Formula  System  Functional  Remark  Result
(111)-oriented CoSi$_2$ with a bare surface ending in the atomic planes Si, Co, Si  C atom (bonded to 2 H and 2 C) of intact adsorbed CpH, coverage 0.91 per nm²  r2SCAN+rVV10  -  bond length C-H 1.09 Å; bond length C-C 1.55 Å; height above the adsorbate-free surface's top heavy atom 2.3 Å
a-InGaZnO$_4$ functionalized with OH at 6.9 groups/nm²  C atom (in C11H24N3Zr; bonded to H, 2 C and Zr; one of 5 alike) of reacted ZrCp(NMe2)3 (turned into C11H24N3Zr (with H from the slab, on Ga and O)), coverage 0.86 per nm²  r2SCAN+rVV10  one small patch, and a learned potential made the glass; the surface is metastable, as it has a lower form; other products may be lower  bond length C-H 1.08 Å; shortest bond length C-C 1.41 Å; longest bond length C-C 1.42 Å; bond length C-Zr 2.52 Å; height above the adsorbate-free surface's top heavy atom 1.2 Å
amorphous HfO2 with 6.7 OH per nm²  C atom (bonded to 3 H and C; one of 4 alike) of intact adsorbed SiH3(NiPr2), coverage 0.84 per nm²  r2SCAN+rVV10  one small patch, and a learned potential made the glass  bond length C-H 1.09 Å; bond length C-C 1.53 Å; height above the adsorbate-free surface's top heavy atom 2.6 Å
α-cristobalite SiO$_2$(101) surface with 4.9 single silanol groups per nm²  C atom (in C8H20MoN3; bonded to 3 H and C; one of 6 alike) of the adsorbed product of the step O-Mo(NtBu)2(NMe2)* + NH3 → O-Mo(NtBu)2(NH2)* + HNMe2 (earlier: Mo(NtBu)2(NMe2)2 binds at O-H and loses NMe2 as HNMe2), coverage 0.61 per nm²  r2SCAN+rVV10  the product may have lower forms  bond length C-H 1.09 Å; bond length C-C 1.53 Å; height above the adsorbate-free surface's top heavy atom 2.0 Å
Ir(111) (clean surface)  C atom (in C14H17Ru; bonded to 2 H and 2 C; one of 2 alike) of the adsorbed product of the step Ru(EtCp)2 → C14H17Ru* + H* (Ru(EtCp)2 dissociates at a C-H bond of an ethyl's CH3), coverage 0.98 per nm²  r2SCAN+rVV10  the product may have lower forms  bond length C-H 1.10 Å; shortest bond length C-C 1.49 Å; longest bond length C-C 1.53 Å; height above the adsorbate-free surface's top heavy atom 3.4 Å
Ru(0001) with one hcp-bound O atom per four top-layer Ru atoms (2×2 periodicity)  C atom (bonded to H, 2 C and Ru, and to Ru of the surface) of intact adsorbed Ru(EtCp)2, coverage 0.99 per nm²  r2SCAN+rVV10  -  bond length C-H 1.14 Å; bond length C-C 1.45 Å; bond length C-Ru 2.17 Å; bond length C-Ru (to the surface) 2.34 Å; height above the adsorbate-free surface's top heavy atom 1.1 Å
bare Pnma-NiSi(010) (shortest cell edge along b)  C atom (in C5H5; bonded to H and 2 C, and to Si of the surface) of reacted MgCp2 (split into C5H5Mg (on Ni) and C5H5 (on Ni and Si)), coverage 0.89 per nm²  r2SCAN+rVV10  the thin slab distorts; the surface is metastable, as it has a lower form; other products may be lower  bond length C-H 1.09 Å; shortest bond length C-C 1.49 Å; longest bond length C-C 1.50 Å; bond length C-Si (to the surface) 1.92 Å; height above the adsorbate-free surface's top heavy atom 1.9 Å
hydroxylated α-Al$_2$O$_3$ (0001) facet with bridge-bonded OH at a surface concentration of 15.3/nm²  C atom (in C2H5Zn; bonded to 2 H, C and Zn) of the adsorbed product of the step O-H* + ZnEt2 → O-ZnEt* + C2H6, coverage 0.73 per nm²  r2SCAN+rVV10  the product may have lower forms  bond length C-H 1.09 Å; bond length C-C 1.53 Å; bond length C-Zn 1.93 Å; height above the adsorbate-free surface's top heavy atom 3.3 Å